Q: What does r²SCAN+rVV10 give for the reaction Mo(MeCp)(CO)2(NO) → Mo(MeCp)(CO)2* + NO* (Mo(MeCp)(CO)2(NO) = dicarbonyl(methylcyclopentadienyl)(nitrosyl)molybdenum) on bare (0001) face of ruthenium (1.01 nm² cell) (remark: not checked against measurements)?
A: The reaction energy from the separated reactants to the adsorbed products is -4.62 eV.

Q: What does RPBE//rev-vdW-DF2 give for the Langmuir–Hinshelwood step Al(CH3)2* + MoF5* → Al(CH3)2F* + MoF4* on Mo(110) (remark: this method puts whole depositions too far uphill; a pose with a barely broken bond is lower)?
A: The reaction energy with each species adsorbed separately is -0.86 eV.